At the r2SCAN level, CdSnGe2As4 (I-4) (remark: doubtful: the cell and its end members may not have kept one structure) shows an energy of mixing from CdGeAs2 and SnGeAs2 in the I-42d structure of 33.45 meV/atom.